DFT results

At the DFT (PBEsol) level, interstitial diffusion of Cu along the (101̄3) twin boundary of WC-type TaN (remark: not checked against measurements) shows a segregation energy relative to the same defect in bulk TaN (negative = favourable) of -5.32 eV.